[HSE06] Ti2Al5 [C2/m], (100) surface, 17.0 Å film: WF = 3.63 eV
[r2SCAN] ZrIrCuAl [F-43m], (110) surface, 6.6 Å film: WF = 3.98 eV